* K₂Na₂PbO₄ (C2/m): DFT-r2SCAN formation energy -1.38 eV per atom
* α-cristobalite GeO₂ (P4₁2₁2), -1.5% equibiaxial strain in (100), other strain components zero: HLE17 calculated energy band gap 4.27 eV; vs observed: unstrained GeO2 (rutile, P42/mnm): band gap 4.68 eV
* PdCuAsSe (P4/nmm): DFT (LDA) volume 21.0 Å^3/atom
* ordered Sn₀.₅Ge₂.₅C (Cmm2): DFT-r2SCAN near-Fermi-level density of states (DOS, window half-width ≈ 0.2 eV) 0.116 states/eV per atom